- MoNiP8 in P-31c: r2SCAN plasma frequency 1.36 eV, rms Fermi velocity 2.78 ×10⁵ m/s, resistivity times mean free path 83.7 ×10⁻¹⁶ Ω m², lowest plasma frequency 1.16 eV, highest plasma frequency 1.70 eV, resistivity times mean free path along best axis 60.8 ×10⁻¹⁶ Ω m²
- Cu4ZrSc3 in No. 123: r2SCAN plasma frequency 4.40 eV, rms Fermi velocity 4.50 ×10⁵ m/s, resistivity times mean free path 12.1 ×10⁻¹⁶ Ω m², lowest plasma frequency 3.89 eV, highest plasma frequency 4.63 eV, resistivity times mean free path along best axis 10.7 ×10⁻¹⁶ Ω m²